First-principles data

formula & symmetry & system & method & half the trace of the surface stress tensor (tensile positive) [N/m] \\
\hline
MgTaN2 & I4_1/amd, No. 141 & (001) facet, MgTaN2-terminated, with MgTaN2 beneath & r2SCAN meta-GGA & 3.4 \\
zinc-blende GaAs & F-43m & (110) surface, ending in GaAs over GaAs & r2SCAN meta-GGA & 0.6 \\
BaIrIn4 & Pmma & (001) surface, ending in Ba over 2 In & r2SCAN meta-GGA & 0.9 \\
ZrPtZn5 & P4/mmm & (001) surface, ending in half a plane of Pt over 2 Zn & r2SCAN meta-GGA & 1.5 \\
Bi2InS4 & Pbam & (100) surface, ending in S over S and Bi & r2SCAN meta-GGA & 0.2 \\
SrLaO & C2/m, No. 12 & (100) facet, Sr-terminated, with Sr and 2 La beneath & r2SCAN+rVV10 & 0.1 \\
Co4Ni & I4/m, No. 87 & (101) facet, Co-terminated, with Co and Ni beneath & r2SCAN meta-GGA & 1.1 \\
InTeSe3 & P2_1/m, No. 11 & (001) facet, Se-terminated, with Te beneath & r2SCAN+rVV10 & 0.0 \\